- monoclinic nickel gold arsenide (NiAuAs$_4$) in #14: r²SCAN G-modulus 59.7 GPa, Young's modulus 152 GPa, Poisson ratio 0.28, density ρ 8.58 g/cm³, bulk modulus (K) 113 GPa, universal elastic anisotropy index 0.47
- orthorhombic sodium iron sulfide (Na$_3$Fe$_2$S$_4$) in #62: r²SCAN G-modulus 16.9 GPa, Young's modulus 41.9 GPa, Poisson ratio 0.24, density ρ 2.75 g/cm³, bulk modulus (K) 26.5 GPa, universal elastic anisotropy index 0.25; vs expt.: density 2.71 g/cm³ (X-ray density, X-ray diffraction)
- monoclinic scandium niobium carbide (ScNb$_5$C$_6$) in #12: r²SCAN G-modulus 210 GPa, Young's modulus 508 GPa, Poisson ratio 0.21, density ρ 7.08 g/cm³, bulk modulus (K) 289 GPa, universal elastic anisotropy index 0.12
- Ca2Au4Al3Ge in P-4m2: r²SCAN G-modulus 26.0 GPa, Young's modulus 70.9 GPa, Poisson ratio 0.36, density ρ 8.41 g/cm³, bulk modulus (K) 86.0 GPa, universal elastic anisotropy index 0.32
- tetragonal rubidium thallium chloride (Rb$_4$TlCl$_5$) in #87: r2SCAN+rVV10 G-modulus 8.3 GPa, Young's modulus 21.9 GPa, Poisson ratio 0.32, density ρ 3.49 g/cm³, bulk modulus (K) 19.8 GPa, universal elastic anisotropy index 4.6
- CaPd5Si in P4/mmm: r²SCAN G-modulus 47.6 GPa, Young's modulus 127 GPa, Poisson ratio 0.34, density ρ 8.74 g/cm³, bulk modulus (K) 132 GPa, universal elastic anisotropy index 0.63
- tetragonal Sc$_3$AgIn$_2$ intermetallic in #123: r²SCAN G-modulus 34.0 GPa, Young's modulus 89.0 GPa, Poisson ratio 0.31, density ρ 6.06 g/cm³, bulk modulus (K) 76.8 GPa, universal elastic anisotropy index 2.4
- trigonal ordered HgTe$_{0.2}$Se$_{0.8}$ in #156: r2SCAN+rVV10 G-modulus 11.7 GPa, Young's modulus 32.5 GPa, Poisson ratio 0.39, density ρ 7.97 g/cm³, bulk modulus (K) 49.9 GPa, universal elastic anisotropy index 0.46
- tetragonal VMo$_2$ intermetallic in #139: r²SCAN G-modulus 103 GPa, Young's modulus 271 GPa, Poisson ratio 0.32, density ρ 9.11 g/cm³, bulk modulus (K) 249 GPa, universal elastic anisotropy index 0.52
- Sr3CaLa2Te6 in C2/m: r2SCAN+rVV10 G-modulus 25.8 GPa, Young's modulus 64.9 GPa, Poisson ratio 0.26, density ρ 5.35 g/cm³, bulk modulus (K) 44.6 GPa, universal elastic anisotropy index 1.8
- monoclinic Nd$_5$O$_4$(TeO$_3$)$_2$Cl$_3$ in #12: r²SCAN G-modulus 27.6 GPa, Young's modulus 71.6 GPa, Poisson ratio 0.30, density ρ 5.60 g/cm³, bulk modulus (K) 50.7 GPa, universal elastic anisotropy index 2.5
- monoclinic LiAlP$_2$S$_6$ in #15: r2SCAN+rVV10 G-modulus 18.1 GPa, Young's modulus 44.1 GPa, Poisson ratio 0.22, density ρ 2.34 g/cm³, bulk modulus (K) 20.9 GPa, universal elastic anisotropy index 3.9
- tetragonal Nb$_2$AuSn intermetallic in #123: r²SCAN G-modulus 48.3 GPa, Young's modulus 132 GPa, Poisson ratio 0.37, density ρ 11.3 g/cm³, bulk modulus (K) 170 GPa, universal elastic anisotropy index 11
- cubic yttrium ruthenium germanide (Y$_3$Ru$_4$Ge$_{13}$) in #223: r²SCAN G-modulus 62.5 GPa, Young's modulus 160 GPa, Poisson ratio 0.28, density ρ 7.37 g/cm³, bulk modulus (K) 120 GPa, universal elastic anisotropy index 0.04
- tetragonal CaY$_3$Rh$_4$ intermetallic in #123: r²SCAN G-modulus 39.4 GPa, Young's modulus 105 GPa, Poisson ratio 0.33, density ρ 7.54 g/cm³, bulk modulus (K) 106 GPa, universal elastic anisotropy index 0.02
- tetragonal Sr$_2$Ag$_3$InSn$_4$ intermetallic in #115: r²SCAN G-modulus 22.8 GPa, Young's modulus 60.1 GPa, Poisson ratio 0.32, density ρ 6.91 g/cm³, bulk modulus (K) 55.2 GPa, universal elastic anisotropy index 0.14